{"formula": "the gas-phase reaction POF3 → PF3 + O", "xc": "ωB97M(2)//PBE0-D3(BJ)", "remark": "not checked against measurements", "reaction enthalpy at 298 K [kJ/mol]": 536.5}
{"formula": "layer of atomic carbon adsorbed on silicon-terminated TiSi(210) (cell axes ordered b < c < a)", "case": "A = 0.97 nm²", "xc": "rev-vdW-DF2", "remark": "not checked against measurements", "integral formation energy per adsorbate at 1.0 nm⁻², CH4(g)/H2(g) references [eV]": 1.93}
{"formula": "Co6 cluster on a (101)-oriented α-cristobalite SiO2 substrate with an areal density of 4.9 Si-CH3/nm²", "case": "lowest-energy structure found, unreacted with the surface", "xc": "rev-vdW-DF2", "remark": "the same calculation in r2SCAN+rVV10 missed its lab check; rests on an intact structure that is metastable against reacting with the surface", "binding energy per atom relative to isolated adatoms (positive = bound) [eV]": 2.54, "formation energy per atom relative to the bulk metal [eV]": 2.29, "energy released per atom on forming the adsorbed cluster from free gas-phase atoms (positive if exothermic) [eV]": 2.88, "energy required to break up into separate 4- and 2-atom clusters on the surface [eV]": 4.35, "energy required to break up into separate 3- and 3-atom clusters on the surface [eV]": 5.28}
{"formula": "In-Zn-O in the amorphous phase (In:Zn at. ratio 1:1)", "case": "O atom (bonded to 3 In and 1 Zn; 2.83 Å from the defect) at an O vacancy (charge +2; the missing O was bonded to 2 In and 2 Zn; nearest metals Zn at 2.3 Å, In at 2.5 Å, In at 2.7 Å, Zn at 3.1 Å and Zn at 3.2 Å)", "xc": "DFT (r2SCAN)", "remark": "such values missed their lab check; a learned potential made the glass", "¹⁷O NMR quadrupolar coupling parameter C_Q [MHz]": 2.27, "η (EFG)": 0.80}
{"formula": "Ir(CH2CHCH)(CO)3 adsorbed on the Ir(111) surface", "xc": "r2SCAN+rVV10//rev-vdW-DF2", "remark": "the same calculation in rev-vdW-DF2 missed its lab check; some starts fell apart, so it may be short-lived", "ΔE_form (ref. Ir(s), CH4(g), H2O(g), H2(g)) [eV]": 6.92}
{"formula": "cation–anion codoped Pca2₁ HfO2 (Y on 3.12% of cation sites, F on 1.56% of anion sites)", "case": "fully relaxed, one Hf31YO63F SQS, uniform shift-across (SA) switching path through Pbcm, O passing through the cation planes", "xc": "r2SCAN+rVV10", "remark": "not checked against measurements", "energy barrier for polarization reversal [meV per formula unit]": 164.2, "energy of the switched state referenced to the as-built state, dopants staying on the same sites [meV per formula unit]": -0.1, "P_s along c (ΔP/2) [μC/cm2]": 67.1}
{"formula": "the reaction SiCl* + H* → HCl* + Si* on W(110)", "xc": "RPBE//rev-vdW-DF2", "remark": "not checked against measurements", "reaction energy with each species adsorbed separately [eV]": 1.85}
{"formula": "the reaction Al(CH2CHCH2)(N(CH3)2)2* → Al(N(CH3)2)2* + CH2CHCH2* on Al/Rh-terminated RhAl(110)", "xc": "rev-vdW-DF2", "remark": "this method puts whole depositions too far uphill", "reaction energy with each species adsorbed separately [eV]": -0.39}
{"formula": "Ru(C2H5)Cp(CO)2 adsorbed on Ru(10-11)", "xc": "RPBE//rev-vdW-DF2", "remark": "the same calculation in rev-vdW-DF2 missed its lab check; some starts fell apart, so it may be short-lived", "adsorbate binding energy (negative = attractive) [eV]": -0.69, "ΔE_form (ref. Ru(s), CH4(g), H2O(g), H2(g)) [eV]": 11.42}
{"formula": "Cu/H/Si(100)-(2×1) (single Cu adatom, one H per dimer atom)", "xc": "r2SCAN+rVV10", "remark": "the adatom is metastable, as it's lower once it enters or rearranges the surface; may depend on the cell and k-mesh", "shortest adatom–Si bond length at the global-minimum site [angstrom]": 2.38, "h_ad at the global-minimum site (zero at the clean surface's outermost atom) [angstrom]": -1.07, "Bader partial charge at the energetically preferred site [e]": -0.10, "absolute value of the Hirshfeld-projected spin moment on the adatom, most stable site [μB]": 0.00}
{"formula": "dissociative electron ionisation of isolated WCl(OH) (products: WCl, OH⁺, 2 e⁻)", "xc": "r2SCAN-D4//ωB97X-D3(BJ)", "remark": "not checked against measurements; a ground state's spin is unsure", "0 K thermochemical threshold energy [eV]": 17.64}
{"formula": "fluorinated m-ZrO2(-111), F areal density 18.0 × 10¹⁴ cm⁻²", "case": "reaction Zr* + 4 F* + 2 HI(g) → Zr vacancy + ZrF2I2(g) + 2 HF(g) at a top Zr atom (originally bonded to already come out onto the surface, 6.4 Å from its site, and has 6 F), surface: rebuilt, cell area: 1.33 nm²", "xc": "r2SCAN+rVV10", "remark": "this method missed its lab check on which materials etch; the surface has many rebuilt forms, and lower ones may exist; the surface is metastable, as it has a lower form", "overall reaction energy per atom removed [eV]": 3.13}
{"formula": "a-Al2O3 surface covered with fluorine at 7.2 atoms/nm²", "case": "reaction MoF6 → MoF5* + F*, supercell area of 1.11 nm²", "xc": "HSE06-D3(BJ)//r2SCAN+rVV10", "remark": "r2SCAN+rVV10 missed its lab check on barriers; one patch of a glass that a learned potential made; the slab has a lower form", "E_TS − E(separated reactants) [eV]": -1.90}
{"formula": "Rh single atom on free-standing 1H-phase MoS2 monolayer with one Nb dopant occupying one Mo site", "xc": "rev-vdW-DF2 on r2SCAN+rVV10 geometries", "remark": "the same calculation in r2SCAN+rVV10 missed its lab check", "binding energy at the global-minimum site with respect to the free atom, positive if bound [eV]": 3.99, "E_TS (through-sheet penetration, free atom = 0) [eV]": -0.22, "relative energy of the deepest site (zero: adatom on pristine sheet) [eV]": -0.71, "ΔE_TS for passing through the sheet (ref. adatom on pristine sheet) [eV]": 3.07}
{"formula": "gas-phase ion-pair formation e⁻ + TiCp → Ti⁺ + Cp⁻ + e⁻", "xc": "CCSD(T)//ωB97X-D3(BJ)", "remark": "not checked against measurements; a ground state's spin is unsure", "0 K thermochemical threshold energy [eV]": 8.87}
{"formula": "interstitial Ba impurity in carbon-doped silicon oxide (SiCOH) with 2 CH3 per 3 Si", "case": "most stable site in each amorphous cell, cell-averaged", "xc": "r2SCAN+rVV10 on r2SCAN geometries", "remark": "not checked against measurements; the glass is a bond-switching model", "(2+/0) transition level above the valence band [eV]": 4.04}
{"formula": "Ge(110)-H surface", "case": "reaction PH3(g) + H* → PH2* + H2(g) (exchange with a surface group; the two bonds swap partners) at a surface Ge atom, surface supercell of 1.36 nm²", "xc": "ωB97M-V//r2SCAN+rVV10", "remark": "not checked against measurements", "E_a (relative to the adsorbed state) [eV]": 2.56, "saddle-point energy relative to the separated reactants [eV]": 2.38, "reverse reaction barrier relative to the adsorbed product state [eV]": 2.67, "ΔE‡_overall, largest rise from any state to a subsequent one, desorption step included [eV]": 2.56}
{"formula": "wurtzite-type ZnO with magnesium substituted on 16.7% of the cation sites", "case": "(0001) layer biaxially strained by -3%, one quasi-random Zn40Mg8O48 structure, one polar domain", "xc": "DFT-PBEsol", "remark": "not checked against measurements", "piezoelectric stress coefficient e33 [C/m2]": 0.95, "piezoelectric stress coefficient e31 [C/m2]": -0.82, "piezoelectric stress coefficient e15 [C/m2]": -0.62, "e31,f piezoelectric coefficient of a substrate-clamped film [C/m2]": -1.24}
{"formula": "InGaZnO4 (amorphous, low density, 4.75 g/cm³)", "case": "12 O atoms (those within 4 Å of the defect) at an O vacancy (charge +2; the missing O was bonded to 3 In and 1 Ga; nearest metals In at 2.0 Å, Ga at 2.2 Å, In at 2.4 Å, In at 2.8 Å and Zn at 3.5 Å)", "xc": "DFT (r2SCAN)", "remark": "not checked against measurements; a learned potential made the glass; without the cell's charged background, about 0.2 eV higher per unit of positive charge", "initial-state ⟨E_B(defect) − E_B(no defect)⟩ for the O 1s level of the same atoms [eV]": -0.02}
{"formula": "hydroxylated m-HfO2(-111) with 2.3 terminal and 2.3 bridging OH groups per nm²", "case": "band of the antisymmetric Hf-O stretch of O bonded to four Hf (mixed with the skeletal bend at Hf bonded to two Cl and three O; skeletal bend at Hf bonded to six O; one mode per cell) at the reacting site before the step (O)2HfCl2* + H2O → (O)2HfCl(OH)* + HCl (earlier: HfCl4 binds at O-H and loses Cl as HCl, then the grafted group loses Cl as HCl to another O-H), simulation cell of 1.3 nm²", "xc": "rev-vdW-DF2", "remark": "such values missed their lab check in r2SCAN+rVV10; less sure, as it couples to atoms that were held", "harmonic frequency [cm^-1]": 544}
{"formula": "TiCl4 adsorbed on Mo(110), with half a layer of O in threefold hollows (2×1)", "case": "coverage 0.89 per nm², intact", "xc": "vdW-DF2", "remark": "partly dissociated, with a bond stretched by over 18%; at best metastable, as a reacted form is lower in r2SCAN+rVV10", "shortest Ti_ads–O_surf bond distance [angstrom]": 2.10}
{"formula": "reaction H3PO4 + GaCl2(SbH2)(H2O) → P(O)(OH)2(OGaCl2(H2O)) + SbH3 in aqueous solution", "case": "undissociated solutes at 1 mol L⁻¹ in pure water, no explicit solvent molecules", "xc": "PBE0-D3(BJ)/SMD//B3LYP-D4", "remark": "checked against only a few measurements", "Gibbs free energy of reaction at 25 °C [kJ/mol]": -11.8}
{"formula": "NiSi", "sg": "Pnma", "case": "(101) surface, outer planes as cut: Ni/Ni/Si/Si at depths of 0.0/0.1/0.2/0.8 Å, axes: 5.2 × 3.4 × 5.6 Å", "xc": "RPBE//rev-vdW-DF2", "remark": "not checked against measurements", "surface energy γ [J/m2]": 1.63}
{"formula": "reaction NbCp(CO)* → Nb(Cp)* + CO* on Si-terminated NbSi2(10-12)", "xc": "RPBE//rev-vdW-DF2", "remark": "the surface itself rearranges; no saddle, as the path falls straight to the products; the top lies below the separated reactants or products", "E_a along the proposed path (from the adsorbed reactant) [eV]": -0.20}
{"formula": "reaction Rh(hfac)(CO)2* → Rh(CF3C(O)CC(CF3)O)(CO)2* + H* on Rh(111)", "case": "hfac: hexafluoroacetylacetonate", "xc": "r2SCAN+rVV10//rev-vdW-DF2", "remark": "this method puts whole depositions too far uphill; the slab's lower magnetic state isn't used", "reaction energy with each species adsorbed separately [eV]": 0.29}
{"formula": "Cl⁻-induced In–O bond scission in the In2O3 model cluster In(OH)2(H2O)-OIn(OH)2(H2O) in water", "case": "3 extra explicit H2O, [etchant] = 1 M, incoming ligand coordinates to the metal first", "xc": "ωB97M-V/SMD//B3LYP-D4", "remark": "this method missed its lab check; includes the metal's uptake of water; the metal may hold too few waters; forms with a further bridge, which can be much lower, were left out", "ΔE_elec of the reactant complex vs. separated reactants [kJ/mol]": -100.1, "ΔE_elec of TS1 (In-Cl formation) vs. separated reactants [kJ/mol]": -90.0, "electronic energy ΔE of the intact-bond intermediate with a new non-aqua ligand on the metal, measured from the isolated reactants [kJ/mol]": -125.3, "electronic energy of TS2 (In-O bond cleavage) relative to the separated reactants [kJ/mol]": -73.0, "E_el(product complex) − E_el(separated reactants) [kJ/mol]": -81.9}
{"formula": "4H-SiC(0001) with single-bilayer steps and hydrogen passivation everywhere but the reaction site", "case": "reaction C3H8(g) → CH(CH3)2* + H* (dissociative adsorption) at two neighbouring atoms of a step's edge (bare C and bare C), surface supercell of 2.62 nm²", "xc": "r2SCAN+rVV10", "change in activation energy on including ZPE, with the adsorbed state as the initial state [eV]": -0.17, "zero-point correction to E_TS, with the separated reactants as the zero of energy [eV]": -0.18, "ΔE_ZPE of adsorption, prior to reaction [eV]": -0.01, "zero-point correction to ΔE_rxn, from the separated reactants to the product [eV]": 0.02}
{"formula": "ZrSi2 (zirconium disilicide)", "sg": "Cmcm", "case": "N_i", "xc": "RPBE + defect scattering theory", "remark": "not checked against measurements; another form has nearly the same energy", "isotropic average of the dilute-limit defect resistivity per at.% [μΩ cm per at.%]": 33.9}
{"formula": "In2O3 in the amorphous phase", "case": "In atom (neighbours O at 2.07, 2.07, 2.15, 2.15 and 2.29 Å; nearest metal In at 3.24 Å; 2.43 Å from the defect) at an O vacancy (charge +2; the missing O was bonded to 3 In; nearest metals In at 2.4 Å, In at 2.6 Å, In at 2.8 Å, In at 3.8 Å and In at 3.9 Å)", "xc": "HSE06 on r2SCAN geometries", "remark": "such values missed their lab check, which had only other elements; a learned potential made the glass", "¹¹⁵In C_Q [MHz]": -301, "η (EFG)": 0.75}
{"formula": "Ni2Si (dinickel silicide)", "sg": "Pnma", "case": "Ni_Si-V_Si pair", "xc": "RPBE", "remark": "the same calculation in r2SCAN missed its lab check on diffusion in compounds", "effective formation energy at 300 °C and exact stoichiometry [eV]": 1.68}
{"formula": "gas-phase reaction Ru(triaz)3 → Ru(triaz)2 + triaz", "case": "triaz: 1,3-diisopropyltriazenido", "xc": "a collision-limit estimate on ωB97M(2)//PBE0-D3(BJ)", "remark": "not checked against measurements", "upper bound on log10(k∞/s⁻¹) at 200 °C": -14.5, "upper bound on log10(k∞/s⁻¹) at 300 °C": -8.0, "upper bound on log10(k∞/s⁻¹) at 400 °C": -3.4}
{"formula": "Hf-O bond scission by aqueous HF2⁻ in Hf(OH)3-OSi(OH)3 (a model cluster for Hf silicate)", "case": "3 extra explicit H2O, [etchant] = 1 M, incoming ligand coordinates to the metal first", "xc": "LC-ωPBE-D3(BJ)/SMD//B3LYP-D4", "remark": "this method missed its lab check; no saddle was found, so a constrained structure stands in for it; includes the metal's uptake of water; the metal may hold too few waters; forms with a further bridge, which can be much lower, were left out", "G_rel of the 4th TS (Hf–O bond-breaking step, 25 °C, separated reactants as reference) [kJ/mol]": -53.1}